[HSE12] zeta′-Au5Sn, Mn dopant on an Au site (next to 9 Au and 3 Sn), site fraction 1/20: spin polarisation near the Fermi level = -7.91 %, largest spin moment on one atom = 4.662 μB
[LDA] (100) tetragonal MnAu2Ag surface (I-4m2), 6.0 Å slab (remark: doubtful): spin polarisation near the Fermi level = -34.69 %